Crystal	Case	Method	Remark	IR intensity increase ΔI per cell, as one line of the same peak height [km/mol]
Si0.5Ge0.5(100)-(2×1), with one H on each dimer atom	gain peak (mostly the wag of CH2 bonded to C and N) in the infrared difference spectrum (after less before, reacting groups only, field normal to the surface, 20 cm-1 line width) of the step Si-H* + Hf(NEtMe)4 → Si-Hf(NEtMe)3* + HNEtMe, 1.2 nm² cell	r²SCAN+rVV10	not checked against measurements; one random arrangement of the alloy; the product may have lower forms	6.8
hydroxylated α-Al2O3(1-102) surface with 4.1 terminal and 4.1 bridging OH groups per nm²	gain peak (mostly the O-H stretch of hydrogen-bonded OH bonded to three Al; the highest in wavenumber of 3 such) in the infrared difference spectrum (after less before, reacting groups only, field normal to the surface, 20 cm-1 line width) of the step O-H* + SiMe3(NMe2) → O-SiMe3* + HNMe2, supercell cross-section 1.2 nm²	r²SCAN+rVV10	not checked against measurements; the product may have lower forms	230
hydroxylated monoclinic ZrO2(001), with 7.5 bridging OH per nm²	gain peak (mostly the O-H stretch of weakly hydrogen-bonded OH bonded to two Zr) in the infrared difference spectrum (after less before, reacting groups only, field normal to the surface, 20 cm-1 line width) of the step O-H* + MoO2Cl2 → O-MoO2Cl* + HCl, 1.1 nm² cell	r²SCAN+rVV10	not checked against measurements; the product may have lower forms	36
hydroxylated α-cristobalite SiO2(101) (single silanols, 4.9 OH/nm²)	gain peak (mostly the bend of OH bonded to Al and Si) in the infrared difference spectrum (after less before, reacting groups only, field normal to the surface, 20 cm-1 line width) of the step Al-O-H* + HfCl4 → Al-O-HfCl3* + HCl (earlier: AlMe3 monomer binds at O-H and loses Me as CH4, then H2O replaces the grafted group's Me with OH, releasing CH4 (twice)), supercell cross-section 1.6 nm²	r²SCAN+rVV10	not checked against measurements; the product may have lower forms	100
Ge(100)-(2×1), with one H on each dimer atom	gain peak (mostly the N-C stretch of CH2 bonded to C and N; the higher in wavenumber of 2 such) in the infrared difference spectrum (after less before, reacting groups only, field normal to the surface, 20 cm-1 line width) of the step Ge-H* + Hf(NEtMe)4 → Ge-Hf(NEtMe)3* + HNEtMe, 1.3 nm² cell	r²SCAN+rVV10	not checked against measurements; the product may have lower forms	15
bare Rh(111)	gain peak (mostly the umbrella of CH3 bonded to Al) in the infrared difference spectrum (after less before, reacting groups only, field normal to the surface, 20 cm-1 line width) of the step AlMe3 → AlMe2* + Me*, 1.0 nm² cell	r²SCAN+rVV10	not checked against measurements; the product may have lower forms	9.4
Ir(111) with a (2×2) O adlayer at quarter-monolayer coverage in fcc hollows	gain peak (mostly the bend of CH bonded to two C, Ir and Pt) in the infrared difference spectrum (after less before, reacting groups only, field normal to the surface, 20 cm-1 line width) of the step Pt(MeCp)Me3 → C9H15Pt* + H* (Pt(MeCp)Me3 dissociates at a C-H bond of the ring's methyl), supercell cross-section 1.0 nm²	r²SCAN+rVV10	not checked against measurements; the product may have lower forms	1.4
clean Si(111)-2×2 with adatoms	gain peak (mostly the symmetric Ge-H stretch of GeH3 bonded to Si) in the infrared difference spectrum (after less before, reacting groups only, field normal to the surface, 20 cm-1 line width) of the step Ge2H6(g) → GeH3* + GeH3* (at an adatom and the nearest rest atom (bare Si and bare Si)), 1.5 nm² cell	r²SCAN+rVV10	not checked against measurements; the product may have lower forms	76
bare GaAs(110)	gain peak (mostly the antisymmetric deformation of CH3 bonded to Si) in the infrared difference spectrum (after less before, reacting groups only, field normal to the surface, 20 cm-1 line width) of the step SiMe3(NMe2) → SiMe3* + NMe2*, 1.4 nm² cell	r²SCAN+rVV10	not checked against measurements; the product may have lower forms	4.8
amorphous InGaZnO4 with a surface OH density of 6.9 nm⁻²	gain peak (mostly the antisymmetric deformation of CH3 bonded to Al) in the infrared difference spectrum (after less before, reacting groups only, field normal to the surface, 20 cm-1 line width) of the step O-H* + AlMe3 → O-AlMe2* + CH4, supercell cross-section 1.2 nm²	r²SCAN+rVV10	not checked against measurements; one small patch, and a learned potential made the glass; the product may have lower forms	2.0
β-Si3N4(0001) with 6.0 NH2 and 6.0 NH per nm²	gain peak (mostly the wag of NH2 bonded to two Si) in the infrared difference spectrum (after less before, reacting groups only, field normal to the surface, 20 cm-1 line width) of the step N-H* + MoF6 → N-MoF5* + HF, 1.5 nm² cell	r²SCAN+rVV10	not checked against measurements; other bonds also changed, which the equation doesn't show; the product may have lower forms	17
clean Ru(0001)	gain peak (mostly the rock of CH3 bonded to N) in the infrared difference spectrum (after less before, reacting groups only, field normal to the surface, 20 cm-1 line width) of the step Ta(NMe2)5 → Ta(NMe2)4* + NMe2*, supercell cross-section 1.0 nm²	r²SCAN+rVV10	not checked against measurements; the product may have lower forms	18
bare GaN(10-10)	gain peak (mostly the antisymmetric deformation of CH3 bonded to N; the higher in wavenumber of 2 such) in the infrared difference spectrum (after less before, reacting groups only, field normal to the surface, 20 cm-1 line width) of the step Hf(NMe2)4 → Hf(NMe2)3* + NMe2*, supercell cross-section 1.0 nm²	r²SCAN+rVV10	not checked against measurements; the product may have lower forms	11
clean Mo(110)	gain peak (mostly the antisymmetric C-H stretch of CH3 bonded to C) in the infrared difference spectrum (after less before, reacting groups only, field normal to the surface, 20 cm-1 line width) of the step ZnEt2 → ZnEt* + Et*, supercell cross-section 1.1 nm²	r²SCAN+rVV10	not checked against measurements; the product may have lower forms	32